Calculated properties

crystal; system; method; remark; result
the aqueous cleavage of the W-O bond of WO2(OH)-OWO2OH (a cluster model of WO3) by HF2⁻; 1 further explicit water, etchant at 1 mol/L, a path on which the metal first binds the new group; PBE0-D3(BJ)/SMD//B3LYP-D4; "this method missed its lab check; the metal has fewer neighbors than in many solids, so may react far more easily than its film; the metal may hold too few waters; with so few waters the barrier may be far off; ωB97M-V's barriers on metals are below measured ones; forms with a further bridge, which can be much lower, were left out"; "free energy of activation ΔG_act (25 °C, max. rise from reactants or any prior minimum) 37.8 kJ/mol; log10 of the Eyring rate constant per bond (s⁻¹) at 25 °C and 1 M etchant 6.2"
otherwise H-terminated Si(001)-(2×1); reaction SiH2Br2(g) → SiH2Br* + Br* (dissociative adsorption) at neighbouring atoms of two dimers in one row (bare Si and bare Si), 2.36 nm² surface cell; ωB97M-V//r²SCAN+rVV10; "r2SCAN+rVV10 missed its lab check on barriers; a barrierless path may exist"; "activation energy from the adsorbed state 0.01 eV; ΔE‡ measured from the infinitely separated reactants -0.72 eV; reverse barrier 2.28 eV; overall reaction barrier, maximum energy rise from any state to a subsequent state 0.01 eV"
amorphous In-Zn oxide (In:Zn = 1:3); "O atom (bonded to 1 In and 2 Zn; to 1 In and 3 Zn without the defect; 2.77 Å from the defect) at interstitial H (charge -1; as H on metal; nearest metals Zn at 1.6 Å, In at 1.9 Å, Zn at 2.7 Å, Zn at 3.0 Å and Zn at 3.1 Å)"; r2SCAN meta-GGA; "such values missed their lab check; a learned potential made the glass; usually not the lowest form at this charge"; "C_Q (e²qQ/h) of ¹⁷O 4.67 MHz; quadrupolar asymmetry 0.39"
additional tungsten atom in the amorphous Zr₂Al₂O₇ matrix; most stable site in each amorphous cell, cell-averaged; r²SCAN+rVV10 on r²SCAN geometries; "not checked against measurements; a learned potential made the glass"; "transition level ε(6+/5+) measured from the VBM 1.84 eV; transition level ε(5+/4+) measured from the VBM 2.17 eV; transition level ε(4+/3+) measured from the VBM 2.35 eV; transition level ε(3+/2+) measured from the VBM 2.57 eV; transition level ε(2+/+) measured from the VBM 3.03 eV"
gaseous Mo(cod)(CO)4; name: tetracarbonyl(1,5-cyclooctadiene)molybdenum; binary-encounter-Bethe (BEB) theory on G0W0 levels//ωB97X-D3(BJ); not checked against measurements; "total electron ionization (EI) cross-section maximum 39.9 Å²; electron energy at the ionization cross section maximum 77 eV"
a free-standing (011) film of 8 cation layers cut from polar orthorhombic (Pca21) Hf0.5Zr0.5O2; polar axis c, Hf and Zr in alternate planes, with 1 HF taken up on each face per 37 Å² cell; LDA on r²SCAN+rVV10 geometries; "not checked against measurements; includes the effect of the field from its faces' net charge; the bare film is only metastable; it may have no barrier to the lower form; only metastable"; adsorption energy per HF relative to the bare film (negative if favorable) -2.648 eV
gaseous ZrCl(OH)2; name: chlorodihydroxozirconium; G0W0@ωB97X-D3(BJ)//ωB97X-D3(BJ); not checked against measurements; binding energy of the occupied level numbered 13 from the HOMO, degenerate sets counted once 37.8 eV
pristine monoclinic HfO₂(1̄11); "C atom (bonded to H, 2 C and Ru; one of 7 alike) of intact adsorbed Ru(EtCp)2, 0.76 nm⁻² coverage"; r²SCAN ΔSCF on r²SCAN+rVV10 geometries; not checked against measurements; "core-level C 1s binding-energy shift (relative to C bonded to H, 2 C and Ru in gaseous Ru(EtCp)2, a mean over 7 such atoms) 0.19 eV; initial-state part of the C 1s shift (relative to C bonded to H, 2 C and Ru in gaseous Ru(EtCp)2, a mean over 7 such atoms) 1.01 eV; final-state (screening) part of the C 1s shift (relative to C bonded to H, 2 C and Ru in gaseous Ru(EtCp)2, a mean over 7 such atoms) -0.82 eV"
reaction Co(tmeda)Cl2* → Co(CH3N(CH2)CH2CH2N(CH3)CH3)Cl2* + H* on Si-terminated CoSi2(111); tmeda: tetramethylethylenediamine; harmonic transition-state theory on optB88-vdW//rev-vdW-DF2; "the same calculation in rev-vdW-DF2 missed its lab check on barriers; the barrier may be far too high, as the path may not begin at the reactant's lowest pose"; "log10(k_f/s⁻¹) at 200 °C 0.8; log10(k_f/s⁻¹) at 300 °C 3.1; log10(k_f/s⁻¹) at 400 °C 4.7"
bare Rh(111); "band of the skeletal bend at CH bonded to two C and Co (mixed with the antisymmetric Co-C stretch of CH bonded to two C and Co; 2 modes per cell) at the reacting site after the step CoCp(CO)2 → Co(C5H5)(CO)* + CO*, 1.0 nm² cell"; r²SCAN+rVV10; "such values missed their lab check in r2SCAN+rVV10; the product may have lower forms"; "min. harmonic freq. in the band 587 1/cm; harmonic wavenumber of the highest mode in the band 591 1/cm"
clean Pt(111) single-crystal surface; ordered monolayer of the thiol C7H8S (R-SH → RS* + ½ H2, R = benzyl), 5 molecules/nm², 2 per cell; rev-vdW-DF2; "this kind of calculation missed its lab check; such changes were mostly too negative"; work function change upon coating -2.27 eV
gaseous LaS; name: lanthanum monosulfide; binary-encounter-Bethe (BEB) theory on G0W0 levels//ωB97X-D3(BJ); not checked against measurements; "Maxwellian electron-impact ionization rate coefficient at T_e = 2 eV 3.6e-15 m³/s; Maxwellian electron-impact ionization rate coefficient at T_e = 3 eV 1.5e-14 m³/s; Maxwellian electron-impact ionization rate coefficient at T_e = 5 eV 5.3e-14 m³/s; Maxwellian electron-impact ionization rate coefficient at T_e = 10 eV 1.6e-13 m³/s"